DFT results

ordered Zn₀.₂₅Hg₀.₇₅Te (P4̄3m, cubic)
functional: r²SCAN
V/N: 33.7 Å³ per atom

Cu₂Mo₂O₇ (P1̄, triclinic)
functional: PBEsol
calculated VBM–CBM gap: 0.48 eV

Ga₂S₂Te (I4₁md, tetragonal), uniaxially strained by +1% along [100], zero transverse strain
functional: HSE06
remark: doubtful
harmonic average of the effective mass of holes over crystal directions: 1.711 m₀

CuCoNiSn₂ (P3m1, trigonal)
functional: r²SCAN
V/N: 15.6 Å³ per atom

LaFe (Cmcm), on the lattice of LaPd
functional: r²SCAN
DOS near EF (about ±0.2 eV): 1.161 states/eV per atom
average Fermi velocity: 2.750 10⁵ m/s
spin polarization P close to the Fermi level: -24.06 %
maximum local spin moment: 2.777 μ_B

MoCo₇ (P6̄m2, hexagonal)
functional: PBEsol
V/N: 10.7 Å³ per atom

C₁₄H₄Te₁₂ (P1̄, triclinic), pressure: 3 GPa
functional: HSE06+D3(BJ)
remark: doubtful
calculated VBM–CBM gap: 0.31 eV

ordered In₀.₂Al₀.₈As₀.₈Sb₀.₂ (I4̄m2, tetragonal), biaxial ε∥ = +2.4%, (001) plane
functional: LAK
harmonic average of the effective mass of holes over crystal directions: 0.245 m₀

Sc₂Ni₂Zn (Immm, orthorhombic)
functional: PET-OMat-S (machine-learned potential)
lowest Γ-point phonon frequency excluding acoustic modes (imaginary reported as negative): 107.3 cm^-1

MnRu₂Li (R3̄m, rhombohedral), pressure: 9 GPa
functional: PBEsol
lattice constant a: 4.011 angstrom
length of lattice vector c: 9.806 angstrom
ρ: 9.629 g cm⁻³
mean nearest-neighbour distance: 2.451 angstrom
smallest first-neighbour distance of manganese: 2.451 angstrom
maximum first-shell Mn–neighbour separation r_max: 2.456 angstrom

Mn₂B (I4/mcm, tetragonal)
functional: PBEsol
DOS near EF (about ±0.2 eV): 0.819 states/eV per atom

Ti₄AuAsC₂ (P6̄m2, hexagonal)
functional: PBEsol
V/N: 13.2 Å³ per atom

CaEu₂Al₆Ge₆ (P3̄1m, trigonal), biaxial ε∥ = -4.5%, (0001) plane
functional: optPBE-vdW
DOS near EF (about ±0.4 eV): 0.869 states/eV per atom
spin polarization P close to the Fermi level: 87.77 %
maximum local spin moment: 6.545 μ_B

Ti₅Mo₄ (P3̄m1, trigonal), biaxial ε∥ = -2.4%, (101̄0) plane
functional: r²SCAN
V/N: 15.7 Å³ per atom

MnCu₅As (P4/mmm, tetragonal), pressure: 20 GPa
functional: r²SCAN
V/N: 12.1 Å³ per atom

LiCoCl₃ (Cmc2₁, orthorhombic), spin-restricted
functional: LDA
remark: doubtful: it includes the strain energy of another functional's geometry
energy relative to the ferromagnetically initialized state: 603.8 meV per Co atom

SrB₂O₃F₂ (P31m, trigonal)
functional: PBEsol
E_f: -3.04 eV atom⁻¹

SrPdO₃ (P6₃/mmc, hexagonal)
functional: SCAN
effective mass of electrons: 0.98 m₀

AuAlS₂ (P4₂/m, tetragonal)
functional: HSE06
incompressibility: 8 GPa

monoclinic fergusonite LuNbO₄, -1% [010] uniaxial strain
functional: r²SCAN
V/N: 11.8 Å³ per atom

Ba₂Zr₂N₅ (P4/mmm, tetragonal)
functional: SevenNet-0 (machine-learned potential)
remark: without LO-TO splitting
highest-frequency Γ mode without LO–TO splitting: 688 cm^-1

In3GaAl2As6 (C222)
functional: HSE06
calculated direct gap Eg,dir: 1.196 eV

C₃H₆O (P2₁/c, monoclinic), pressure: 3 GPa
functional: HSE06+D3(BJ)
calculated direct gap Eg,dir: 5.230 eV
harmonic average of the effective mass of holes over crystal directions: 4.376 m₀

In₅Ga₂As₂Sb₅ (R3m, rhombohedral)
functional: PET-OMat-S (machine-learned potential)
isotropic shear modulus μ (Hill approximation): 20.60 GPa
Young's modulus (Voigt–Reuss–Hill average): 52.87 GPa
elastic constant C11: 71.93 GPa
elastic constant C12: 27.07 GPa
elastic constant C13: 22.05 GPa
elastic constant C33: 79.60 GPa

C₁₆H₄F₆P₂Se₂ (P1̄, triclinic)
functional: rVV10
effective mass of electrons: 3.63 m₀

Pt3AgAu (Cm), R3m order
functional: N12
DOS near EF (about ±0.4 eV): 0.903 states/eV per atom

C₄H₇I₂NS₂ (Cc, monoclinic), pressure: 5 GPa
functional: PBEsol+D3
remark: doubtful
effective mass of electrons: 1.90 m₀

U₂Cu₄As₅ (I4/mmm, tetragonal)
functional: PBEsol+D3(BJ)
net magnetization: 0.29 μ_B/atom

Hg₃SSe₂ (P3m1, trigonal), uniaxially strained by +2% along [0001], zero transverse strain
functional: GAM
strain energy: 2.087 meV per atom
uniaxial normal stress (compression negative): 1.228 GPa

Cs₃NbO₈ (I4̄2m, tetragonal), using the Rb₃NbO₈ cell parameters
functional: PBEsol
incompressibility: 57 GPa

FeIr₃Ga₄ (Im3̄m, cubic)
functional: PET-OMat-S (machine-learned potential)
V/N: 13.8 Å³ per atom

CaBi₂O₄ (Fd3̄m, cubic)
functional: PBEsol
isotropic shear modulus μ (Hill approximation): 31.35 GPa
Young's modulus (Voigt–Reuss–Hill average): 85.53 GPa
elastic constant C11: 137.8 GPa
elastic constant C12: 88.43 GPa
elastic constant C44: 36.77 GPa